First-principles data

- Fe2SbSe [P-6m2, hexagonal]: LDA computed band gap 0.0 eV
- tetragonal rutile VO2: PBE net magnetic moment 0.3 μB per atom
- CaMgSi [Pnma, orthorhombic]: LDA (remark: doubtful: it includes the strain energy of another functional's geometry) formation energy -0.5 eV per atom
- CrSe2, two-dimensional structure: LDA work function 5.7 eV
- zinc-blende GaSb [F-43m]: r²SCAN computed band gap 0.4 eV [experimental value: band gap 0.75 eV (zincblende, 300 K, direct)]
- ordered SnTe0.25S0.25Se0.5 [P4/mmm, tetragonal], 1 + 1 superlattice: PBE (remark: doubtful: differences from other cells or methods may come from unequal k-meshes, smearings or other settings) density 5.824 g/cm³, mean distance to the nearest neighbour 2.964 Å, lattice constant a 4.308 Å, mean distance from S to its 6 nearest neighbours 2.987 Å, mean distance from Te to its 6 nearest neighbours 3.103 Å
- TiNiGe half-Heusler: PBE hole mass (harmonic mean over directions) 0.891 m_e, highest zone-centre vibration of the computed cell 263.9 cm⁻¹
- ordered Hf0.5Zr0.5STe [Pm, monoclinic]: PBE+D3(BJ) formation energy -1.3 eV per atom
- WS2, two-dimensional structure, two layers, turned 180°, S over S: rev-vdW-DF2 electron affinity 4.0 eV
- GaSe, two-dimensional structure, two layers, turned 180°, Se over Ga: LDA computed smallest direct gap 1.398 eV
- BiSbSe2Te, two-dimensional structure: PBE+D3(BJ) computed band gap 0.9 eV
- ordered Hf0.5Zr0.5SeTe [Pm, monoclinic]: PBE+D3(BJ) lattice constant a 6.362 Å, lattice constant b 3.799 Å, lattice constant c 6.578 Å, density 7.133 g/cm³, mean distance to the nearest neighbour 2.733 Å, β of the conventional cell 90.02 °
- ordered Zr2CSe0.5S0.5 [P-3m1, trigonal], 2 + 2 superlattice: PBEsol (remark: doubtful: differences from other cells or methods may come from unequal k-meshes, smearings or other settings) density of states within about 0.4 eV of the Fermi level 0.214 states/eV per atom
- ordered Zn0.5Cd0.5Te [P3m1, trigonal], 2 + 2 superlattice: GLLB-SC hole mass (harmonic mean over directions) 0.235 m_e
- ordered HgS0.5Se0.5 [P-4m2, tetragonal]: Stillinger-Weber (force field) volume 27 Å³ per atom
- HfGeSi4C6 [P3m1, trigonal], 1 + 1 superlattice: PBE computed band gap 0.8 eV
- NbWMo [Fmm2, orthorhombic]: r²SCAN+rVV10 (remark: doubtful: it includes the strain energy of another functional's geometry) formation energy 0.0 eV per atom
- ZrAsBr, two-dimensional structure, two layers, parallel, As over As: PBE+D3(BJ) (remark: doubtful) ionization potential 4.6 eV
- TaTiB4 [P6/mmm, hexagonal], 1 + 1 superlattice: PBEsol density of states within about 0.4 eV of the Fermi level 0.229 states/eV per atom
- TaS2, two-dimensional structure: r²SCAN+D3(BJ) lattice constant a 3.375 Å, mean distance to the nearest neighbour 2.468 Å, height between the outermost atoms 3.029 Å
- Ti2TaCrC2 [P63/mmc, hexagonal]: WC net magnetic moment 0.4 μB per atom
- HfGeO4 [Cmmm, orthorhombic]: PBE mean electron effective mass 0.33 electron masses
- TiSnSe2S2 [P3m1], 4 + 4 superlattice: LDA density of states within about 0.4 eV of the Fermi level 0.251 states/eV per atom
- ordered In0.5Ga0.5Se, two-dimensional structure, two layers, turned 180°, Se over Ga: PBE+D3(BJ) binding energy of the two layers 0.293 J/m²